Computed values

pyrrole adsorbed on β-Si3N4(0001) with 6.0 F and 6.0 NH per nm², molecular adsorbate, areal density 0.67 nm⁻²; r2SCAN+rVV10; shortest nonbonded H···H distance between adsorbate and surface: 2.10 Å
Ta(NMe2)5 adsorbed on Si(100)-(2×1), with one NH2 and one H on each dimer, and every NH2 on the same side of the row, molecular adsorbate, areal density 0.85 nm⁻²; r2SCAN+rVV10; shortest nonbonded H···H distance between adsorbate and surface: 2.15 Å
H2O adsorbed on diamond(111), with one H on each top C atom, coverage 1.14 per nm², intact; r2SCAN+rVV10; shortest nonbonded H···H distance between adsorbate and surface: 2.05 Å; largest O-H bond length change, adsorbed minus free molecule: 0.003 Å
benzotriazole adsorbed on Si0.5Ge0.5(100)-(2×1), with one H on each dimer atom, molecular adsorbate, areal density 0.82 nm⁻²; r2SCAN+rVV10 (remark: one random arrangement of the alloy); shortest nonbonded H···H distance between adsorbate and surface: 2.18 Å
SiMe4 adsorbed on α-cristobalite SiO2(101) with 2.4 OSiMe3 and 2.4 OH per nm², molecular adsorbate, areal density 0.61 nm⁻²; r2SCAN+rVV10 (remark: distant slab atoms move, so it may depend on the cell's size; one of several forms of this termination); shortest nonbonded H···H distance between adsorbate and surface: 2.23 Å
Ti(NMe2)4 adsorbed on θ-TaN(0001), with a full layer of NH in the places of the next N, molecular adsorbate, areal density 1.12 nm⁻²; r2SCAN+rVV10 (remark: an idealized termination); shortest nonbonded H···H distance between adsorbate and surface: 1.94 Å; largest Ti-N bond length change, adsorbed minus free molecule: 0.019 Å; largest C-H bond length change, adsorbed minus free molecule: 0.013 Å
BuSH adsorbed on TiN(111), with a full layer of NH in the places of the next N, coverage 1.08 per nm², intact; r2SCAN+rVV10 (remark: an idealized termination); shortest nonbonded H···H distance between adsorbate and surface: 1.96 Å
bis(N,N'-diisopropylacetamidinato)cobalt adsorbed on hydroxylated α-Al2O3(0001), with 15.3 bridging OH per nm², molecular adsorbate, areal density 0.73 nm⁻²; r2SCAN+rVV10; shortest nonbonded H···H distance between adsorbate and surface: 1.98 Å; largest Co-N bond length change, adsorbed minus free molecule: 0.019 Å; largest C-N bond length change, adsorbed minus free molecule: 0.010 Å
Hf(NEt2)4 adsorbed on 4H-SiC(0001), with one OH on each top Si atom, molecular adsorbate, areal density 0.56 nm⁻²; r2SCAN+rVV10 (remark: an idealized termination); shortest nonbonded H···H distance between adsorbate and surface: 1.98 Å; largest Hf-N bond length change, adsorbed minus free molecule: -0.012 Å
HF adsorbed on germanium (100)-(2×1) terminated with one H per dimer atom, molecular adsorbate, areal density 0.78 nm⁻²; r2SCAN+rVV10; shortest nonbonded H···H distance between adsorbate and surface: 1.81 Å; largest F-H bond length change, adsorbed minus free molecule: 0.011 Å